Simulation summary

At the HSE06 level, GeSiO3 (No. 221) shows a strong-absorption onset (α = 10 μm⁻¹) of 3.779 eV, a spectral reflectance at 589 nm of 16.90 %, a 589 nm refractive index of 2.396, an extinction coefficient at 589 nm of 0.000, a 193 nm refractive index of 2.678 and an extinction coefficient at 193 nm of 1.611. At the HSE12 level, Sr2ZnPAs (No. 36) (4 GPa) shows a strong-absorption onset (α = 10 μm⁻¹) of 2.695 eV, a spectral reflectance at 589 nm of 28.82 %, a 589 nm refractive index of 3.312, an extinction coefficient at 589 nm of 0.144, a 193 nm refractive index of 1.764 and an extinction coefficient at 193 nm of 2.053. Experimentally, unstrained MgSiO3 (enstatite (orthorhombic)) has a refractive index of 1.65 (at 589 nm, single value). At the PBEsol level, akimotoite (MgSiO3) (No. 148) (-1.5% equibiaxial strain in (11-20)) shows a strong-absorption onset (α = 10 μm⁻¹) of 7.145 eV, a spectral reflectance at 589 nm of 8.189 %, a 589 nm refractive index of 1.802, an extinction coefficient at 589 nm of 0.000, a 193 nm refractive index of 2.115 and an extinction coefficient at 193 nm of 0.051. At the HSE06+D3(BJ) level, SbGaS2Se (No. 36) shows a strong-absorption onset (α = 10 μm⁻¹) of 2.787 eV, a spectral reflectance at 589 nm of 27.25 %, a 589 nm refractive index of 3.184, an extinction coefficient at 589 nm of 0.000, a 193 nm refractive index of 1.763 and an extinction coefficient at 193 nm of 2.080. At the HSE06 level, magnesium yttrium hafnium oxide (MgY2HfO6) (No. 146) shows a strong-absorption onset (α = 10 μm⁻¹) of 6.770 eV, a spectral reflectance at 589 nm of 10.87 %, a 589 nm refractive index of 1.984, an extinction coefficient at 589 nm of 0.000, a 193 nm refractive index of 2.533 and an extinction coefficient at 193 nm of 0.004. At the mBEEF level, cadmium iodide (CdI3) (No. 5) (+2.4% equibiaxial strain in (100)) shows a strong-absorption onset (α = 10 μm⁻¹) of 2.602 eV, a spectral reflectance at 589 nm of 18.22 %, a 589 nm refractive index of 2.490, an extinction coefficient at 589 nm of 0.000, a 193 nm refractive index of 2.111 and an extinction coefficient at 193 nm of 0.529. At the HSE12s level, cubic antiperovskite Ca3GeO (+2% equibiaxial strain in (001)) shows a strong-absorption onset (α = 10 μm⁻¹) of 1.198 eV, a spectral reflectance at 589 nm of 34.70 %, a 589 nm refractive index of 3.368, an extinction coefficient at 589 nm of 1.245, a 193 nm refractive index of 1.172 and an extinction coefficient at 193 nm of 1.452. At the r2SCAN level, LaBi2O4Cl (No. 123) shows a strong-absorption onset (α = 10 μm⁻¹) of 3.848 eV, a spectral reflectance at 589 nm of 17.90 %, a 589 nm refractive index of 2.466, an extinction coefficient at 589 nm of 0.026, a 193 nm refractive index of 2.550 and an extinction coefficient at 193 nm of 1.774.